## bare Cu(111) surface, reaction HfCl4 → HfCl3* + Cl* at a full inhibitor layer of 2,2,6,6-tetramethyl-3,5-heptanedione (enol) (bound by Hthd → C11H19O2* + ½ H2; 1.3 per nm²), surface cell area 1.48 nm²
optB88-vdW//r²SCAN+rVV10 results
remark: not checked against measurements; the inhibitors move aside, over an unknown barrier
reaction energy (from the separated reactants to the adsorbed products): -2.75 eV

## single O-for-Ru substitution in the terminating Al/Ru plane of RuAl(110), structural relaxation displaces oxygen from the site
rev-vdW-DF2 results
remark: this method missed its lab check on pure metals; metastable, as the impurity lies lower away from the site
substitution energy (O taken from gaseous H2O minus H2, Ru returned to solid Ru): -0.29 eV
segregation energy (from the like site 4.2 Å deep, negative if this site is favored): -2.61 eV

## (101)-oriented α-cristobalite SiO₂ with a single-silanol surface concentration of 4.9 × 10¹⁴ cm⁻², In atom (in C5H14InO; bonded to 2 C and O, and to O of the surface) of reacted InMe2(OiPr) (turned into C5H14InO (with H from the slab, on O)), surface coverage 0.61 nm⁻²
HSE06 ΔSCF on r²SCAN+rVV10 geometries results
remark: not checked against measurements; other products may be lower
core-level In 3d5/2 binding-energy shift (relative to In bonded to O and 2 C in gaseous InMe2(OiPr)): -0.27 eV

## GaP (gallium monophosphide) (space group F-43m, cubic), oxygen interstitial at the P-core Lomer edge dislocation, Burgers vector 1/2⟨110⟩, line along ⟨110⟩, glide plane (001), core structure: 5/7 ring, one defect per 15.4 Å of line
r2SCAN results
remark: the crystal between the cell's cores is strongly sheared
distance from O to its nearest atom (at the core, charge 0): 1.59 Å
Löwdin charge of O (at the core, charge 0): -0.73 e
distance of its best site from the core's centre (charge 0): 2.5 Å
excess Voronoi volume of its best site in the clean core (charge 0): 10.8 %